First-principles data

compound, case, theory, remark, result
free pair of neutral magnesium and bismuth atoms, "ΔE = E_pair − ΣE_atom, lowest electronic state identified", scalar-relativistic ωB97M-V, "not checked against measurements; lacks spin-orbit coupling, which matters here", interatomic potential at 1 Å 132.3 eV; interatomic potential at 1.1 Å 86.29 eV; interatomic potential at 1.2 Å 57.65 eV; interatomic potential at 1.3 Å 39.41 eV; interatomic potential at 1.4 Å 27.43 eV; interatomic potential at 1.5 Å 19.22 eV
gas-phase reaction Cr(CO)5(CNMe) → Cr(CO)4(CNMe) + CO, CNMe: methyl isocyanide, ωB97M(2)//PBE0-D3(BJ), this method missed its lab check, BDE at 298 K 185.0 kJ/mol
the aqueous cleavage of the Si-O bond of SiF3-OSi(NH2)3 (a cluster model of silicon oxynitride) by water, "3 further explicit waters, in pure water, associative path", PBE0-D3(BJ)/SMD//B3LYP-D4, this method missed its lab check; a lower path may exist, "Gibbs free energy barrier at 25 °C (largest rise from the reactants or any preceding minimum) 53.6 kJ/mol; log10 k (Eyring, per bond, k in s⁻¹, 25 °C, pure water) 3.4"
a free-standing (100) film of 6 cation layers cut from non-polar orthorhombic (Pbcn) ZrO2, "indexed on a 5.0 × 5.6 × 5.2 Å cell, with 1 H2O taken up on each face per 29 Å² cell", r²SCAN on r²SCAN+rVV10 geometries, not checked against measurements; the Pbcn crystal isn't quite a minimum; sensitive to the arrangement of H, vacuum-level difference ΔE_vac between the two sides (absolute value) 0.00 eV